ZnHgCd2S4 (#156), P3m1 atomic arrangement with 20% mixed pairs
functional: Stillinger-Weber (force field)
volume: 23.5 Å³ per atom